Computed values

Al2O3/cation-terminated In0.5Ga0.5As(001), O atom (bonded to 2 Al at 1.72 to 1.74 Å with an angle of 149°; 1.6 Å from the defect's centre; 5.1 Å into the amorphous Al2O3 from the interface) at an O vacancy (charge +2; 4.5 Å into the amorphous Al2O3 from the interface) in a stack; r2SCAN ΔSCF on HSE06 geometries (remark: atoms' shifts narrowly missed their lab check; one small model of the interface; the alloy is an ordered stand-in); core-level O 1s binding-energy shift (relative to the mean line inside the amorphous Al2O3 without the defect): -0.04 eV
amorphous indium gallium zinc oxide with an atomic ratio of In:Ga:Zn = 5:1:3, O atom (neighbours In at 2.03 Å (which has 5 O), In at 2.17 Å (5 O), In at 2.36 Å (7 O), In at 2.38 Å (5 O); 1.8 Å from the defect) at an O vacancy holding one H (charge -1; as H on metal; the missing O was bonded to 3 In and 1 Zn; nearest metals In at 1.7 Å, Zn at 2.1 Å, In at 2.5 Å, In at 2.6 Å and In at 3.4 Å); HSE06 ΔSCF on r2SCAN geometries (remark: not checked against measurements; a learned potential made the glass; it may ionize in a larger cell; metals trap two of the electrons, and in HSE06 such forms are almost never as stable as charge +1; without the cell's charged background, about 0.2 eV higher per unit of positive charge); core-level O 1s binding-energy shift (relative to its element's mean in the defect-free film): -0.91 eV
amorphous In-Zn oxide (In:Zn = 1:1), O atom (neighbours Zn at 1.93 Å (which has 4 O), Zn at 1.97 Å (3 O), In at 2.18 Å (5 O), In at 2.34 Å (5 O); 2.77 Å from the defect) at an O vacancy (charge 0; the missing O was bonded to 2 In and 1 Zn; nearest metals Zn at 1.7 Å, In at 1.7 Å, In at 2.1 Å, In at 3.2 Å and In at 3.4 Å); r2SCAN ΔSCF (remark: not checked against measurements; a learned potential made the glass); core-level O 1s binding-energy shift (relative to its element's mean in the defect-free film): 0.22 eV
metal-insulator-metal stack (monoclinic HfO2(010), W(110) electrodes, O excess of 5.6 atoms/nm²), O atom (bonded to 1 Hf at 2.11 Å and 3 W at 2.12 to 2.18 Å; 2.8 Å from the defect's centre; 1.2 Å outside the electrode's outer plane) at a W vacancy (in the electrode's outer plane) in a stack; r2SCAN ΔSCF (remark: atoms' shifts narrowly missed their lab check; one small model of the interface; the shift's zero is unsure by a few tenths of an eV); core-level O 1s binding-energy shift (relative to the mean line 3 to 5.5 Å from the metal in the monoclinic HfO2(010) without the defect): 0.78 eV
amorphous indium gallium zinc oxide with an atomic ratio of In:Ga:Zn = 1:4:1, O atom (of a hydroxyl; neighbours Ga at 2.01 Å (which has 5 O), Ga at 2.11 Å (6 O), In at 2.25 Å (5 O); H at 0.991 Å; 0.99 Å from the defect) at an O vacancy holding two H (charge +2; as one H on metal and a hydroxyl; the missing O was bonded to 3 Ga; nearest metals Ga at 1.8 Å, Ga at 2.4 Å, Ga at 2.8 Å, Ga at 2.9 Å and Ga at 3.1 Å); r2SCAN ΔSCF (remark: a learned potential made the glass; without the cell's charged background, about 0.2 eV higher per unit of positive charge); core-level O 1s binding-energy shift (relative to its element's mean in the defect-free film): 1.36 eV
a-InGaZnO4 (cooling rate 3 K/ps), O atom (neighbours Ga at 1.88 Å (which has 4 O), Ga at 1.92 Å (3 O), Zn at 1.98 Å (4 O), Zn at 2.19 Å (4 O); 2.12 Å from the defect) at an O vacancy (charge 0; the missing O was bonded to 1 In, 1 Ga and 1 Zn; nearest metals Ga at 1.5 Å, Zn at 1.8 Å, In at 1.8 Å, In at 3.4 Å and Zn at 3.4 Å); r2SCAN ΔSCF (remark: not checked against measurements; a learned potential made the glass); core-level O 1s binding-energy shift (relative to its element's mean in the defect-free film): 0.32 eV
amorphous indium gallium zinc oxide with an atomic ratio of In:Ga:Zn = 4:2:3, O atom (neighbours Zn at 1.99 Å (which has 4 O), In at 2.07 Å (4 O), In at 2.10 Å (6 O), Zn at 2.47 Å (4 O); 2.62 Å from the defect) at interstitial H (charge -1; as H on metal; nearest metals Zn at 1.7 Å, In at 2.0 Å, Zn at 2.4 Å, Ga at 3.2 Å and In at 3.2 Å); LAK ΔSCF on r2SCAN geometries (remark: not checked against measurements; a learned potential made the glass; usually not the lowest form at this charge; without the cell's charged background, about 0.2 eV higher per unit of positive charge); core-level O 1s binding-energy shift (relative to its element's mean in the defect-free film): -0.46 eV
Si4O5N2 film on the Si(001) substrate, added O atom (bonded to 1 H at 0.97 Å and 1 Si at 1.63 Å with an angle of 120°; 0.3 Å into the amorphous Si4O5N2 from the interface) at a Si dangling bond (backed by three Si, a model of the Pb1 centre) with added OH (charge 0; 0.1 Å into the amorphous Si4O5N2 from the interface) in a stack; HSE06 ΔSCF (remark: atoms' shifts narrowly missed their lab check; one small model of the interface); core-level O 1s binding-energy shift (relative to the mean line inside the amorphous Si4O5N2 without the defect): -1.36 eV
amorphous In-Zn-O with In:Zn = 1:3, O atom (neighbours Zn at 2.00 Å (which has 5 O), In at 2.03 Å (5 O), In at 2.05 Å (4 O); 2.31 Å from the defect) at an O vacancy (charge +2; the missing O was bonded to 2 In and 2 Zn; nearest metals In at 2.1 Å, Zn at 2.6 Å, Zn at 2.6 Å, In at 2.7 Å and Zn at 3.2 Å); LAK ΔSCF on r2SCAN geometries (remark: not checked against measurements; a learned potential made the glass; includes a lasting rearrangement of the glass; without the cell's charged background, about 0.2 eV higher per unit of positive charge); core-level O 1s binding-energy shift (relative to its element's mean in the defect-free film): 0.44 eV
amorphous indium gallium zinc oxide with an atomic ratio of In:Ga:Zn = 10:1:1, O atom (of a hydroxyl; neighbours In at 2.12 Å (which has 6 O), In at 2.12 Å (5 O); H at 0.992 Å; 0.99 Å from the defect) at interstitial H (charge -1; as a hydroxyl; nearest metals In at 2.6 Å, In at 2.6 Å, In at 2.6 Å, In at 2.7 Å and In at 3.4 Å); r2SCAN ΔSCF (remark: a learned potential made the glass; it may ionize in a larger cell; metals trap two of the electrons, and in HSE06 such forms are almost never as stable as charge +1; without the cell's charged background, about 0.2 eV higher per unit of positive charge); core-level O 1s binding-energy shift (relative to its element's mean in the defect-free film): 1.09 eV
amorphous In-Ga oxide (In:Ga = 1:2), O atom (of a hydroxyl; neighbours Ga at 1.92 Å (which has 5 O), Ga at 2.04 Å (5 O); H at 0.973 Å; 0.97 Å from the defect) at interstitial H (charge +1; as a hydroxyl; nearest metals Ga at 2.4 Å, Ga at 2.4 Å, Ga at 2.7 Å, Ga at 2.8 Å and Ga at 3.0 Å); LAK ΔSCF on r2SCAN geometries (remark: a learned potential made the glass; includes a lasting rearrangement of the glass; without the cell's charged background, about 0.2 eV higher per unit of positive charge); core-level O 1s binding-energy shift (relative to its element's mean in the defect-free film): 1.10 eV
amorphous indium gallium zinc oxide with an atomic ratio of In:Ga:Zn = 2:1:1, O atom (of a hydroxyl; neighbours In at 2.24 Å (which has 5 O), In at 2.29 Å (6 O), In at 2.31 Å (5 O); H at 0.986 Å; 0.99 Å from the defect) at an O vacancy holding two H (charge +2; as one H on metal and a hydroxyl; the missing O was bonded to 1 In, 1 Ga and 1 Zn; nearest metals Ga at 1.8 Å, Zn at 2.1 Å, In at 2.1 Å, Ga at 3.0 Å and Zn at 3.6 Å); LAK ΔSCF on r2SCAN geometries (remark: a learned potential made the glass; includes a lasting rearrangement of the glass; without the cell's charged background, about 0.2 eV higher per unit of positive charge); core-level O 1s binding-energy shift (relative to its element's mean in the defect-free film): 1.35 eV